Simulation summary

Task: estimate the HISS result for the (112̄0) face of trigonal Zn₂Hg₂S₃Te (P3m1) (4.0 Å film).
Answer: calculated direct gap Eg,dir 3.274 eV

Task: estimate the r²SCAN+rVV10 result for a Li_Al center (site 1 of 3) in ZrGa2-type Al₂Ti (1 in 24).
Answer: electronic density of states near the Fermi level (within about 0.4 eV) 0.480 states/eV per atom